Calculated properties

- HfNbMn2 in P4/mmm: r2SCAN+rVV10 DOS within ~0.4 eV of E_F 0.724 states/eV per atom, spin polarization near the Fermi level -51.63 %, largest local spin magnetic moment μ_spin 0.603 μB
- La6PtZn5 in C2/m, neutral Zn interstitial, 36-atom cell: DFT-r2SCAN DOS within ~0.4 eV of E_F 0.779 states/eV per atom
- Sn2Ge3Te5(010) surface in Cm, slab thickness = 4.3 Å: DFT-HSE06 calculated E_g^dir 0.923 eV
- ScAgSe2 in R3m, Te substituting for Se (6-fold site), 1 in 14: BEEF-vdW (remark: doubtful: it includes the strain energy of another functional's geometry) ΔE_sub 0.6 eV
- Cr6MnFe in P4/mmm, nickel at the iron position (Ni_Fe), 1/4 substitution: DFT-PBEsol (remark: doubtful) DOS within ~0.4 eV of E_F 1.175 states/eV per atom, spin polarization near the Fermi level 21.24 %, net spin magnetization integrated over the cell 8.558 μB, largest local spin magnetic moment μ_spin 1.260 μB
- Hf4S4SeTe3 in P3m1: HSE12s DOS within ~0.4 eV of E_F 0.182 states/eV per atom
- In2Ga2Se3Te, neutral Se vacancy (site 3 of 3) in a sheet, 32-atom cell, from the pure elements: DFT-HSE06 (remark: doubtful: it includes the strain energy of another functional's geometry) ΔE_f 2.4 eV
- RbICl in P-1, cesium at the rubidium position (Cs_Rb), 1/10 substitution: PET-OMat-S (machine-learned potential) ΔE_sub -0.1 eV
- YSc2CuAl3Ge2 in Amm2: DFT-PBEsol formation energy from the elements -0.7 eV per atom
- Cs2Te3 in Cmc21: DFT-r2SCAN electron band mass 0.43 m₀
- LaSF (lanthanum fluorosulfide) in Pnma, oxygen at the fluorine position (O_F), 1/8 substitution: DSH calculated occupied-unoccupied gap 2.806 eV, net spin magnetization integrated over the cell 1 μB, largest local spin magnetic moment μ_spin 0.460 μB
- Ti2CAs in R-3m, V substituting for Ti, 1 in 14: DFT-HSE06 DOS within ~0.4 eV of E_F 0.427 states/eV per atom
- AgCd2GaO4(100) surface in I-42m, slab thickness = 7.7 Å: DFT-HSE06 electron affinity 5.9 eV
- HgPH3 in P21/m, 2D form, 1 layer thick: HISS+SOC electron affinity 2.9 eV
- MgCd3S4 in P-43m: PBEsol+D3(BJ) V/N 24 Å³ per atom
- ScIn2GaN4 in Cm: r2SCAN+D3(BJ)-ATM calculated energy gap 1.5 eV
- Cu6As2PS7 in P1, dopants close together: DFT-HSE06 (remark: doubtful: it includes the strain energy of another functional's geometry) pair interaction energy (negative = attractive) -0.411 eV
- V4Rh4Co in I4/mmm, copper at the rhodium position (Cu_Rh), 1/12 substitution: HISS DOS within ~0.4 eV of E_F 0.499 states/eV per atom
- CePdIn4 in Cmcm: BEEF-vdW (remark: doubtful: differences from other cells or methods may come from unequal k-meshes, smearings or other settings) spin polarization near the Fermi level 63.58 %
- ScFeAl2(110) surface in P4/mmm, slab thickness = 6.2 Å: DFT-PBEsol surface energy σ 1.7 J/m²
- CaMg2InO in P4/mmm: SevenNet-0 (machine-learned potential) formation energy from the elements -1.1 eV per atom
- CsCl-type cesium hydride(110) surface, slab thickness = 7.9 Å: DFT-HSE06 (remark: doubtful: the cell, or its vacuum, may be too small for this result) electron affinity 0.6 eV
- Cs2NiCl5 in I4mm: DFT (LDA) V/N 29 Å³ per atom
- Rb2KCu3P2 in R-3m: DFT-PBEsol V/N 24 Å³ per atom